Computed values

Q: What does PBEsol on HSE06 geometries give for the Vac_C–Vac_C complex in zinc-blende SiC (3C polytype, charge state +1, S = 1/2, approximately Cs symmetry)?
A: The net spin on all the C atoms is 0.35 electrons and the net spin on all the Si atoms is 0.65 electrons.